First-principles data

We ran HSE06 on Br on O's site in monoclinic HfO2 (P21/c) (on the O site with 3 Hf neighbours at a mean 2.08 Å, net spin 1 μB at charge +4 and 0 μB at charge +3) (remark: it has rearranged away from the named sites; one charge is never the lowest (negative U); such values missed their lab check) and found that its effective phonon energy (charge +4, along the +4/+3 configuration coordinate) is 23 meV, its relaxation energy (charge +3, from the geometry of charge +4) is 1.23 eV, its Huang Rhys factor (charge +3, from the geometry of charge +4) is 41, its effective phonon energy (charge +3, along the +4/+3 configuration coordinate) is 25 meV and its emission width at 0 K (electron capture at charge +4) is 0.52 eV.

When the fcc Rh(111)/Rh(111) interface with 3.6 × 10¹⁴ N atoms/cm² between the two sides (bottom layer named first, in-plane close-packed rows parallel, upper lead aligned with lower lead) is calculated with r2SCAN (remark: an idealized interface), the net Bader charge per area of the N is -3.2 e/nm².

We ran PBEsol on CaZnGe (P63/mmc) (r2SCAN structure) and found that its ballistic conductance per area (across the (0001) plane) is 0.0954 ×10¹⁵ S/m², its ballistic conductance per area (across the (10-10) plane) is 0.0990 ×10¹⁵ S/m², its ballistic conductance per area (across the (11-20) plane) is 0.100 ×10¹⁵ S/m² and its ballistic conductance per area (across the (10-11) plane) is 0.101 ×10¹⁵ S/m².

We ran ωB97M(2)//PBE0-D3(BJ) on the gas-phase reaction Si(OMe)4 + HF → SiF(OMe)3 + MeOH (remark: not checked against measurements) and found that its reaction enthalpy at 298 K is -34.9 kJ/mol.

When interstitial F in amorphous InGaZnO4 (at a site where it rests at charge -1 as a fluoride ion, with F bonded to Zn at 1.98 Å, In at 2.23 Å, Zn at 2.36 Å, Zn at 2.39 Å, Fermi level at the conduction band minimum, against ½F2) is calculated with DD-PBE0 (remark: a learned potential made the glass; not checked against measurements; one site in one model; includes a lasting rearrangement of the glass), the formation energy (charge -1) is -3.80 eV.

When an O atom (neighbours Ga at 1.85 Å (which has 3 O), Ga at 1.88 Å (4 O), Zn at 1.93 Å (4 O); 3.45 Å from the defect) at an O vacancy (charge +1; the missing O was bonded to 1 Ga and 2 Zn; nearest metals Ga at 1.8 Å, Zn at 2.0 Å, Zn at 2.7 Å, Zn at 2.8 Å and Zn at 2.8 Å) in non-crystalline Ga-Zn oxide of metal composition Ga:Zn = 1:5 is calculated with HSE06 on r2SCAN geometries (remark: a learned potential made the glass; this form is never the stable one in HSE06), the net s spin on the atom (in its PAW sphere) is 0.005 electrons and the net p spin on the atom (in its PAW sphere) is 0.044 electrons.

We ran HSE06-D3(BJ)//r2SCAN+rVV10 on the reaction Ru(EtCp)2 → C14H17Ru* + H* (by C-H scission; Ru(EtCp)2 = bis(ethylcyclopentadienyl)ruthenium) at a full inhibitor layer of butylphosphonic acid (bound by BuPO3H2 + OH* → PC4H10O3* + H2O; 5.6 per nm²), less one molecule per cell, on Cu2O(100) with 5.6 bridging OH per nm² (a model of copper's native oxide) (1.43 nm² cell) (remark: not checked against measurements; a surface atom is drawn up, over an unknown barrier; from a constrained structure, not a true saddle; the reference layer relaxed to a lower form) and found that its transition-state energy (relative to the separated reactants) is 3.03 eV, its activation barrier (from the adsorbed state) is 3.73 eV and its shift of the transition-state energy by the inhibitor (inhibited less uninhibited surface, each at its best site) is 2.58 eV.

When the aqueous cleavage of the Si-N bond of Si(NHSiH3)3-NH2 (a cluster model of silicon nitride) by water (helped by NH3) (3 further explicit waters, etchant at 1 mol/L, associative path) is calculated with ωB97M-V/C-PCM//B3LYP-D4 (remark: this method missed its lab check; the change with temperature is unreliable; ωB97M-V's Si-N barriers are far below those from measured etch rates), the log10 of the Eyring rate per bond in s⁻¹ (80 °C, 1 mol/L of etchant) is -1.0.

When the Si–O bond-breaking step in the wet etching of SiO₂ (modeled by the Si(OH)₃-OSiH₃ cluster) by aqueous HF with H₃PO₄ (with 3 extra water molecules treated explicitly, 1 mol L⁻¹ preassembled etchant, via an associative pathway) is calculated with ωB97M-V/SMD//B3LYP-D4 (remark: this method missed its lab check), the Gibbs energy barrier at 25 °C (largest rise from the reactants or any minimum reached first) is 52.0 kJ/mol and the log10 of the Eyring rate per bond in s⁻¹ (25 °C, 1 mol/L of preassociated etchant) is 3.7.

When the B-decorated (112̄3)[11̄00] symmetric tilt grain boundary in hcp Ru (GB solute coverage = 1.21 atoms nm⁻²) is calculated with r2SCAN (remark: this method missed its lab check), the segregation energy from its most stable site in bulk Ru (negative if bound) (most stable site) is -2.09 eV.

When tetragonal P42/nmc HfO₂ with Nb substituting 3.12% of the cation sites and N substituting 1.56% of the anion sites (zero pressure, one Hf₃₁NbO₆₃N SQS) is calculated with r2SCAN (remark: not checked against measurements; the tetragonal cell has distorted in this method), the calculated band gap (counting any defect levels) is 3.90 eV.

We ran rev-vdW-DF2 on an adsorbed layer of oxygen atoms on the Si termination of TiSi(210) (lattice constants a > c > b) (cell cross-section 0.97 nm^2) and found that its work function (8.2 per nm²) is 5.17 eV and its mean Bader charge per adsorbate (8.2 per nm²) is -1.42 e.

We ran transition-state theory on ωB97M-V//r2SCAN+rVV10 on the reaction SiHCl(g) + H* → SiH2Cl* (insertion in a surface bond) at a surface Si atom on hydrogen-covered silicon (110) surface (periodic surface cell, 1.25 nm²) (remark: not checked against measurements) and found that its log10 of the rate of crossing the barrier in s⁻¹ (from the gas at 1 Torr, per free site, 400 °C) is 3.1, its log10 of the rate of crossing the barrier in s⁻¹ (from the gas at 1 Torr, per free site, 600 °C) is 2.8, its log10 of the rate of crossing the barrier in s⁻¹ (from the gas at 1 Torr, per free site, 800 °C) is 2.7, its log10 of the rate of crossing the barrier in s⁻¹ (from the gas at 1 Torr, per free site, 1000 °C) is 2.6, its log10 of the rate constant of crossing the barrier in s⁻¹ (from the adsorbed state, 400 °C) is 10.5 and its log10 of the rate constant of crossing the barrier in s⁻¹ (from the adsorbed state, 600 °C) is 11.0.

When [Cr(NH₂OH)(H₂O)₅]³⁺ in aqueous solution (octahedral, quartet, ligand bound by 1 O on N, protonated at amine N; ligand, in any protonation state: hydroxylamine) is calculated with B3LYP-D4/C-PCM with no outer waters, the bond length from Cr to the ligand's O on N is 1.909 Å, the shortest bond length from Cr to water is 2.002 Å and the longest bond length from Cr to water is 2.032 Å.

We ran PBEsol ΔSCF on r2SCAN+rVV10 geometries on a C atom (in a molecule with no bond to the surface; bonded to 3 H and Si; one of 3 alike) of intact adsorbed SiMe3(NEt2) on amorphous SiO2 with 4.1 OH per nm² (coverage 0.69 per nm²) (remark: not checked against measurements; one small patch, and a learned potential made the glass; the surface is metastable, as it has a lower form; at best metastable, as a reacted form is lower) and found that its core-level C 1s binding-energy shift (relative to C bonded to 3 H and Si in gaseous SiMe3(NEt2)) is -0.14 eV.

We ran PBEsol on the Si adatom on the Ni/Si-terminated (110) surface of Cu3Au-type Ni₃Si (bulk-truncated surface, most stable termination) (remark: the same calculation in r2SCAN missed its lab check on pure metals' adatoms; a lower path may exist) and found that its migration barrier (across [001]) is 1.57 eV and its activation energy of diffusion, formation plus migration (across [001], stoichiometric crystal at 300 °C) is 2.68 eV.